First-principles data

Compound  Space group  Theory  Calculated band-gap energy [eV]
AuSbSn  P4/nmm, tetragonal  vdW-DF-C09  0.0